Calculated properties

Q: What does HSE06 give for a (110)-oriented intermetallic Ir5Pt surface (P4/mmm) (3.8 Å thick film) (remark: doubtful)?
A: The near-Fermi-level density of states (DOS, window half-width ≈ 0.2 eV) is 1.313 states/eV per atom.

Task: estimate the r²SCAN+SOC result for a (110)-oriented intermetallic MoRhPt surface (I4mm) (5.8 Å thick film).
Answer: near-Fermi-level density of states (DOS, window half-width ≈ 0.2 eV) 1.134 states/eV per atom

Q: What does SCAN+rVV10 give for a sheet of Au2SbF8 (C2/m) (2 layers thick)?
A: The near-Fermi-level density of states (DOS, window half-width ≈ 0.2 eV) is 0.048 states/eV per atom.

Task: estimate the optPBE-vdW result for the (100) surface of ZrAgAl (I4mm) (10.6 Å film).
Answer: near-Fermi-level density of states (DOS, window half-width ≈ 0.2 eV) 0.767 states/eV per atom

Task: estimate the HSE12 result for a (11-20) film of intermetallic LaY4Al2 (about 8 Å thick, orientation given in the ordered crystal's axes, with indium in place of the outermost aluminum).
Answer: near-Fermi-level density of states (DOS, window half-width ≈ 0.2 eV) 0.733 states/eV per atom

Task: estimate the GGA-PBEsol result for the (11-20) surface of BaSrPd2P2 (P-3m1) (6.2 Å film).
Answer: near-Fermi-level density of states (DOS, window half-width ≈ 0.2 eV) 0.901 states/eV per atom

Q: What does BEEF-vdW give for a (10-10)-oriented surface of Mg3PtGa3Ge2 (magnesium platinum gallium germanide) (P-62m) (17.5 Å thick film)?
A: The near-Fermi-level density of states (DOS, window half-width ≈ 0.2 eV) is 0.286 states/eV per atom.

Task: estimate the r²SCAN result for a (11-20)-oriented intermetallic Rh2CoAl surface (P3m1) (6.7 Å thick film).
Answer: near-Fermi-level density of states (DOS, window half-width ≈ 0.2 eV) 0.837 states/eV per atom, spin polarisation near the Fermi level -3.47 % and largest on-site spin moment 2.024 μ_B

Q: What does r²SCAN give for a (001) film of TiPdP (about 11 Å thick (on the ordered crystal's own axes))?
A: The near-Fermi-level density of states (DOS, window half-width ≈ 0.2 eV) is 0.825 states/eV per atom.

Task: estimate the LDA result for a (10-10)-oriented surface of GaAl2C (gallium aluminum carbide) (P63/mmc) (5.3 Å thick film).
Answer: near-Fermi-level density of states (DOS, window half-width ≈ 0.2 eV) 0.378 states/eV per atom

Q: What does r²SCAN give for intermetallic Mg4In3Ga (P4/mmm)?
A: The near-Fermi-level density of states (DOS, window half-width ≈ 0.2 eV) is 0.340 states/eV per atom.

Task: estimate the mBEEF result for a (001)-oriented intermetallic ScZnIn2 surface (Cmcm) (12.4 Å thick film).
Answer: near-Fermi-level density of states (DOS, window half-width ≈ 0.2 eV) 0.697 states/eV per atom